[DFT (r2SCAN)] Ca3Zn2Si4 (C2/m, #12): average Bader volume of Ca = 14.3 Å3, average Bader volume of Zn = 20.0 Å3, average Bader volume of Si = 26.3 Å3
[DFT (r2SCAN)] Fe4Si (I4/m, #87): electric field gradient Vzz at Fe = -2.02 ×10²¹ V/m², asymmetry parameter η of the Fe EFG tensor = 0.81, electric field gradient Vzz at Si = 0.73 ×10²¹ V/m², asymmetry parameter η of the Si EFG tensor = 0.00
[DFT (r2SCAN)] Mg4Rh5Zn (P4/mmm, #123): unscreened Drude plasma energy = 6.71 eV, minimum unscreened plasma energy over polarizations = 6.08 eV, lowest plasmon energy = 15.28 eV, LSPR quality factor −ε′/ε″ (λ = 633 nm) = 0.45, solar absorptance of an opaque sample = 32 %, visible light transmittance of a 10 nm film = 37 %
[r2SCAN+rVV10] GeSiSe3 (C2/m): ∂Eg/∂p = -49.4 meV/GPa, calculated derivative of the band gap with respect to ln V = 1.02 eV, calculated volume deformation potential of the minimum direct band gap = 0.76 eV, B = 20.6 GPa
[DFT (r2SCAN)] Mg4Ir2SnSi (P-6m2, #187): NN Ir–Si separation = 2.52 Å, NN Ir–Sn separation = 2.52 Å, NN Mg–Ir separation = 2.82 Å, shortest Mg–Mg distance = 2.87 Å
[DFT (r2SCAN)] Ca2PdAuAl4 (Amm2, #38): formation energy per atom = -0.7 eV per atom
[DFT (r2SCAN)] Hg2OCl (C2/c): average Bader volume of Hg = 21.8 Å3, average Bader volume of O = 12.7 Å3, average Bader volume of Cl = 26.6 Å3
[hybrid DFT (HSE06)] NaTlWF6 (P-31c): calculated smallest valence-to-conduction band separation at the same k-point = 1.99 eV